Calculated properties

orthorhombic In4 Ni1 Pd1 [Fmmm], Pb at the In position (Pb_In), 1 out of 16 | MS-B86bl | density of states N(E) averaged over approximately E_F ± 0.4 eV 0.458 states/eV per atom
LaCu2GeSi [I4mm], Sb substituting for Si, 1 in 5 | PBEsol | density of states N(E) averaged over approximately E_F ± 0.4 eV 0.254 states/eV per atom
monoclinic Ag3 Al11 Au9 Cd1 Sr6 [P2] | PBEsol | density of states N(E) averaged over approximately E_F ± 0.4 eV 0.472 states/eV per atom
Sc4Co3Zn [P4/mmm], In substituting for Zn, 1 in 4 | r2SCAN+rVV10 | density of states N(E) averaged over approximately E_F ± 0.4 eV 0.502 states/eV per atom | spin polarization near the Fermi level 15.77 % | net spin magnetization integrated over the cell 3.906 μ_B | maximum atom-resolved spin moment 1.291 μ_B
hexagonal Nb1 O4 V1 [P-6m2] | rVV10 (remark: doubtful) | density of states N(E) averaged over approximately E_F ± 0.4 eV 0.436 states/eV per atom | spin polarization near the Fermi level -31.53 %
trigonal As2 La1 Mg2 [P-3m1], K at the La position (K_La), 1 out of 9 | HSE06 | density of states N(E) averaged over approximately E_F ± 0.4 eV 0.251 states/eV per atom
monoclinic C1 Ge2 Si13 [Cm], neutral Si vacancy defect (Vac_Si) (site 6 of 13), supercell size: 32 atoms | r2SCAN | density of states N(E) averaged over approximately E_F ± 0.4 eV 0.159 states/eV per atom
B2 PdIn, As at the In position (As_In), 1 out of 16 | r2SCAN+SOC | density of states N(E) averaged over approximately E_F ± 0.4 eV 0.320 states/eV per atom
L21 NbCo2Al, neutral interstitial H atom (H_i), supercell size: 32 atoms | PBEsol | density of states N(E) averaged over approximately E_F ± 0.4 eV 0.566 states/eV per atom | spin polarization near the Fermi level 2.57 % | net spin magnetization integrated over the cell 14.96 μ_B | maximum atom-resolved spin moment 1.018 μ_B
tetragonal Bi1 O2 Y2 [I4/mmm], Pd at the Bi position (Pd_Bi), 1 out of 5 | HSE06 | density of states N(E) averaged over approximately E_F ± 0.4 eV 0.092 states/eV per atom
tetragonal Al1 Ga9 Mg2 [P4/mmm], neutral Mg vacancy defect (Vac_Mg), supercell size: 24 atoms | SCAN+rVV10 | density of states N(E) averaged over approximately E_F ± 0.4 eV 0.358 states/eV per atom
MgTiNi [P4/nmm], neutral Mg-on-Ni antisite, 24-atom cell | r2SCAN | density of states N(E) averaged over approximately E_F ± 0.4 eV 0.734 states/eV per atom
tetragonal Co1 Ti4 Zr1 [P4/mmm] | r2SCAN | density of states N(E) averaged over approximately E_F ± 0.4 eV 1.060 states/eV per atom | spin polarization near the Fermi level 1.72 % | maximum atom-resolved spin moment 1.205 μ_B
TaNb5W4Mo2 [I4mm] | BLYP | density of states N(E) averaged over approximately E_F ± 0.4 eV 0.701 states/eV per atom
monoclinic Hf1 N1 Ti1 [C2/m], neutral Hf interstitial (Hf_i), supercell size: 36 atoms | r2SCAN | density of states N(E) averaged over approximately E_F ± 0.4 eV 0.594 states/eV per atom
trigonal palladium(II) hexafluoropalladate(IV) [P321] | HSE06 | density of states N(E) averaged over approximately E_F ± 0.4 eV 0.258 states/eV per atom
La4Bi3Te [I4/mmm], Pb substituting for Bi (site 2 of 2), 16.7% Pb | PBEsol | density of states N(E) averaged over approximately E_F ± 0.4 eV 0.313 states/eV per atom
tetragonal Al2 Co2 Ir1 Pt1 Ti2 [P-4m2] | MS-B86bl | density of states N(E) averaged over approximately E_F ± 0.4 eV 0.307 states/eV per atom | spin polarization near the Fermi level 88.65 % | maximum atom-resolved spin moment 1.438 μ_B
monoclinic As2 Hf1 S2 Zr1 [C2] | r2SCAN+SOC | density of states N(E) averaged over approximately E_F ± 0.4 eV 0.161 states/eV per atom
monoclinic As1 Bi1 Rh2 [P21/c], neutral Bi vacancy defect (Vac_Bi), supercell size: 32 atoms | HSE06 | density of states N(E) averaged over approximately E_F ± 0.4 eV 0.393 states/eV per atom
B2 uranium monoantimonide, P at the Sb position (P_Sb), 1 out of 16 | r2SCAN | density of states N(E) averaged over approximately E_F ± 0.4 eV 1.095 states/eV per atom | spin polarization near the Fermi level 78.19 % | net spin magnetization integrated over the cell 48.19 μ_B | maximum atom-resolved spin moment 2.690 μ_B
orthorhombic Si4 Ta1 Ti1 [F222] | r2SCAN | density of states N(E) averaged over approximately E_F ± 0.4 eV 0.260 states/eV per atom
tetragonal Al3 Ru2 [I4/mmm], In at the Ru position (In_Ru), 1 out of 10 | PBEsol | density of states N(E) averaged over approximately E_F ± 0.4 eV 0.300 states/eV per atom
tetragonal C2 N2 Ti3 V1 [P4/mmm], W at the vanadium position (W_V), 1 out of 4 | r2SCAN+SOC | density of states N(E) averaged over approximately E_F ± 0.4 eV 0.419 states/eV per atom
trigonal diuranium trinitride [P-3m1] | LDA | density of states N(E) averaged over approximately E_F ± 0.4 eV 1.416 states/eV per atom | spin polarization near the Fermi level 42.23 % | maximum atom-resolved spin moment 0.980 μ_B
tetragonal Pd4 Sc5 Zn1 [P4/mmm], neutral Sc on the Zn site (Sc_Zn), supercell size: 40 atoms | r2SCAN+SOC | density of states N(E) averaged over approximately E_F ± 0.4 eV 0.786 states/eV per atom
monoclinic Bi2 O6 Ru1 [C2/m], Ge at the Bi position (Ge_Bi) (8-fold site), 1 out of 8 | PBEsol | density of states N(E) averaged over approximately E_F ± 0.4 eV 0.362 states/eV per atom
hexagonal Ga3 La1 Ru2 [P6/mmm] | TM | density of states N(E) averaged over approximately E_F ± 0.4 eV 0.802 states/eV per atom
tetragonal Fe6 Si1 Sn1 [P4/mmm], Al at the Fe position (Al_Fe) (8-fold site), 1 out of 24 | r2SCAN | density of states N(E) averaged over approximately E_F ± 0.4 eV 0.716 states/eV per atom | spin polarization near the Fermi level -45.57 % | net spin magnetization integrated over the cell 51.33 μ_B | maximum atom-resolved spin moment 2.732 μ_B
orthorhombic Cu1 La2 Pt4 Si3 [C222] | N12-SX | density of states N(E) averaged over approximately E_F ± 0.4 eV 0.357 states/eV per atom
cubic F6 Mo1 Sr1 [Fm-3m], O at the F position (O_F), 1 out of 24 | HSE06 | density of states N(E) averaged over approximately E_F ± 0.4 eV 0.000 states/eV per atom | net spin magnetization integrated over the cell 7 μ_B | maximum atom-resolved spin moment 1.272 μ_B
tetragonal Co1 Sc2 Si2 [P4/mbm] | r2SCAN+rVV10 | density of states N(E) averaged over approximately E_F ± 0.4 eV 0.654 states/eV per atom